Simulation summary

compound	space group	case	method	remark	magnetization M [μB/atom]
Ir5Co	Amm2	spins up-down-up-down	r2SCAN	-	0.0
ZnPt₂Fe	P4/mmm	+2.4% biaxial strain in (001), no Poisson relaxation	PBEsol	-	0.9
C15 Ni₂Pu	-	-	LDA	-	1.7
Pu4SeS3	Pm-3m	-	SCAN+rVV10	-	2.9
AlB2-type CrB₂	P6/mmm	uniaxially strained by -0.5% along [0001]	rVV10	-	0.0
RuCs₂Cl₅Br	I4mm	uniaxially strained by -1.5% along [100]	AM05	-	0.2
TiFe6Ge4Si2	P6/mmm	-1.5% uniaxial strain along [1-100]	HSE06	-	0.0
NbVO₄	Cmm2	uud spin arrangement	r2SCAN	-	0.1
AgCrP2S6	P2/c	+1.2% uniaxial strain along [001]	HSE06	not the ground state	0.3
CoLa₃O	Pm-3m	-	HSE06	-	0.4
C₆H₈Cl₆Cu₂N₄	P-1	ε_biax = -2.4% in the (001) plane	SOGGA11	not the ground state	0.1
TiLa₄AsTe₂	P2/m	-	r2SCAN	-	0.7
V₃ZrN₄	Cmmm	-	PBEsol	-	0.1
Ni₅USi₃	P4/mmm	-	HSE03	-	0.4
PaAsSe	P4/nmm	-	mBEEF	doubtful	0.4
FeCr₃Ta₂	R-3m	-	r2SCAN	-	0.6
GaFe₂C	P-6m2	ε_biax = -1% in the (10-10) plane	PBEsol	-	0.0
GaCr₃C₂	P6₃/mmc	uniaxially strained by -0.5% along [11-20]	PBEsol	-	0.2
CoCu₂Cl₄	I-42m	-	r2SCAN	-	0.4
GaAl₃Mn₃YO₁₂	R-3	120° magnetically ordered state	PBEsol	-	0.0
Tl₂VF₄	I4/mmm	-	BEEF-vdW	-	0.4
MoCs₂F₅	P4/mmm	-	CAM-B3LYP	-	0.0
MnCuO₂	P-1	+2% biaxial strain in (001), no Poisson relaxation	r2SCAN	-	0.0
HoPo	I4/mmm	ε_biax = +1% in the (001) plane	HSE06	doubtful: the cells may be in different spin or electronic states, so their differences needn't come from the stated change	0.0
CrCo5	Cmmm	-	PBEsol	doubtful	0.6
Fe₇Rh	Fm-3m	-	r²SCAN+rVV10	-	2.6
MoF₅	C2/m	-	r²SCAN+D3(BJ)	-	0.2
CdCo	P6/mmm	uud spin arrangement	PBEsol+SOC	doubtful	0.1
Co₃AsO₈	R-3m	under 20 GPa pressure	v2-sregTM	-	0.2
CoTaZrSi₂	I-4m2	-	mBEEF	-	0.4
IrNi₃Co₄	P2/m	-	r2SCAN	-	1.3
TaZrTi2O8	P422	-	TM	-	0.1